{"formula": "VHf2TaSi4", "sg": "Pmmm", "case": "at a pressure of 12 GPa", "xc": "DFT (PBEsol)", "D(E) averaged from about 0.2 eV below to about 0.2 eV above EF [states/eV per atom]": 0.468}
{"formula": "body-centered cubic palladium", "xc": "LAK", "D(E) averaged from about 0.2 eV below to about 0.2 eV above EF [states/eV per atom]": 1.393, "average Fermi velocity [10⁵ m/s]": 4.272}
{"formula": "Pd5AuP", "sg": "P4/mmm", "xc": "SCAN", "D(E) averaged from about 0.2 eV below to about 0.2 eV above EF [states/eV per atom]": 0.460}
{"formula": "Sr2PtZn", "sg": "R3m", "xc": "r2SCAN+SOC", "D(E) averaged from about 0.2 eV below to about 0.2 eV above EF [states/eV per atom]": 0.538}
{"formula": "α-molybdenum monoboride", "case": "uniaxial ε_[001] = -4.5%, ε⊥ = 0", "xc": "DFT-LDA", "D(E) averaged from about 0.2 eV below to about 0.2 eV above EF [states/eV per atom]": 0.316}
{"formula": "HgSnS", "sg": "Cmcm", "case": "at a pressure of 1.5 GPa", "xc": "r2SCAN+rVV10", "D(E) averaged from about 0.2 eV below to about 0.2 eV above EF [states/eV per atom]": 0.087}
{"formula": "fcc iridium", "case": "shear strain of +4.5% between the [110] and [001] directions", "xc": "r2SCAN-L", "D(E) averaged from about 0.2 eV below to about 0.2 eV above EF [states/eV per atom]": 0.998, "average Fermi velocity [10⁵ m/s]": 7.311, "strain energy per atom [meV atom⁻¹]": 23.10, "τ_shear [GPa]": 11.33}
{"formula": "YGaI", "sg": "P-3m1", "xc": "DFT-LDA", "D(E) averaged from about 0.2 eV below to about 0.2 eV above EF [states/eV per atom]": 0.250}
{"formula": "AgAuS2", "sg": "C2/m", "case": "under biaxial strain of +2.25% in the (010) plane, other dimensions fixed", "xc": "r2SCAN+D3(BJ)", "D(E) averaged from about 0.2 eV below to about 0.2 eV above EF [states/eV per atom]": 0.077, "strain energy per atom [meV atom⁻¹]": 4.961, "average in-plane normal stress (+ tensile, − compressive) [GPa]": 1.740}
{"formula": "Nb3Fe2Cu", "sg": "P4/mmm", "xc": "PBEsol+SOC", "D(E) averaged from about 0.2 eV below to about 0.2 eV above EF [states/eV per atom]": 0.961, "maximum spin magnetic moment on a single atom [Bohr magnetons]": 1.149, "maximum absolute m_orb over all atomic sites [Bohr magnetons]": 0.028}
{"formula": "V4GaGeC2", "sg": "P-6m2", "xc": "AM05", "D(E) averaged from about 0.2 eV below to about 0.2 eV above EF [states/eV per atom]": 0.540}
{"formula": "Zr2B3", "sg": "Cmcm", "xc": "HISS", "D(E) averaged from about 0.2 eV below to about 0.2 eV above EF [states/eV per atom]": 0.225}
{"formula": "Nb2MoSe4Te2", "sg": "P3m1", "case": "uniaxial strain ∥ [1-100]: -1.5%", "xc": "r2SCAN meta-GGA", "D(E) averaged from about 0.2 eV below to about 0.2 eV above EF [states/eV per atom]": 0.744}
{"formula": "YCu2AlIn", "sg": "I4mm", "case": "at a pressure of 5 GPa", "xc": "DFT-LDA", "D(E) averaged from about 0.2 eV below to about 0.2 eV above EF [states/eV per atom]": 0.533}
{"formula": "Bi2S3 (bismuth trisulfide)", "sg": "R-3m", "case": "at a pressure of 2 GPa", "xc": "vdW-DF", "D(E) averaged from about 0.2 eV below to about 0.2 eV above EF [states/eV per atom]": 0.302}
{"formula": "MnPd8", "sg": "I4/mmm", "case": "-1% biaxial strain in the (110) plane", "xc": "HSE06 hybrid DFT", "D(E) averaged from about 0.2 eV below to about 0.2 eV above EF [states/eV per atom]": 0.431, "spin polarization around the Fermi energy [%]": -59.41, "maximum spin magnetic moment on a single atom [Bohr magnetons]": 4.424, "strain energy per atom [meV atom⁻¹]": 1.907, "average in-plane normal stress (+ tensile, − compressive) [GPa]": -2.079}